Computed values

compound, space group, system, functional, remark, density of states within about 0.2 eV of the Fermi level [states/eV per atom]
Y3AgAl3Ge2(10-10) surface, "P-62m, hexagonal", 12.1 Å thick, r2SCAN, doubtful, 0.450